Calculated properties

crystal  system  functional  remark  vacuum work function [eV]
SnMoS4  sheet, +1% biaxial strain in its plane  RPBE  -  5.92
ordered InSbSe1.5Te1.5  freestanding sheet, constrained to the Bi2Sb2Se3Te3 lattice  DFT (PBEsol)  doubtful  5.45
ordered YCI0.5Br0.5  freestanding sheet  DFT (PBEsol)  doubtful  4.61
ordered Hf0.5Zr0.5SnTe4  freestanding sheet, +1.5% in-plane biaxial strain  DFT (PBEsol)  -  5.09
TaWS4  freestanding sheet  DFT (PBE)  -  5.85
Sn3CuO4  freestanding sheet  r2SCAN meta-GGA  doubtful  4.98
Nb2SnSe6  freestanding sheet  DFT (PBEsol)  -  5.19
ReMoS4  freestanding sheet, -1.5% in-plane biaxial strain  DFT (PBEsol)  -  4.51
VSnSe4  sheet, -2% uniaxial strain in its plane, at right angles to a shortest lattice vector  DFT (PBEsol)  -  5.34
ordered TiSTe0.75Se0.25  freestanding sheet, +2.4% in-plane biaxial strain  DFT (PBEsol)  -  4.85
NbS2  sheet, -1.5% uniaxial strain in its plane, at right angles to a shortest lattice vector  DFT (PBEsol)  -  6.07
MoZrS4  freestanding sheet  optB88-vdW  -  6.24
TaSe2  freestanding sheet  DFT (PBEsol)  -  5.44
PtVS2Se2  freestanding sheet  r2SCAN+rVV10  -  5.87
SnTi3Se8  freestanding sheet, +2% in-plane biaxial strain  DFT (PBE)  -  5.54
SnSeTe  freestanding sheet, +3.6% in-plane biaxial strain  DFT (PBEsol)  doubtful  5.32
WS2  sheet, +1% biaxial strain in its plane  PBEsol+SOC  -  5.73
VTeSe  sheet, on the lattice of NbTeSe  DFT-LDA  doubtful  5.24
SnHfSe4  freestanding sheet, uniaxially strained by +2% along a shortest lattice vector, transverse dimensions unchanged  optB86b-vdW  -  6.14
Au2Te2S  sheet  PBE+rVV10L  -  4.81
Ta2GeO2  freestanding sheet  DFT (PBEsol)  -  5.18
CuSnO2  freestanding sheet, uniaxial ΔL/L_0 = +2.4% along the in-plane direction orthogonal to a shortest lattice vector  DFT (PBE)  -  5.17
Ta2SiTe2  freestanding sheet  DFT (PBEsol)  -  4.50
VTiS2Se2  freestanding sheet  DFT (PBEsol)  -  5.29
TiS2  freestanding sheet  DFT (PBEsol)  -  5.76
Pt2WSe6  freestanding sheet  RPBE  -  4.38
CoNbTe2  freestanding sheet, -1% in-plane biaxial strain  DFT (PBEsol)  -  4.37
NiTa2Te5  freestanding sheet  r2SCAN meta-GGA  -  4.74
AsGaSe2Te  freestanding sheet  DFT (PBEsol)  doubtful  5.26
PbTiPBr  freestanding sheet  DFT (PBEsol)  -  4.03
ordered HfSTe0.75Se0.25  freestanding sheet  DFT-LDA  -  4.98
NbSe2  sheet  r2SCAN meta-GGA  -  5.67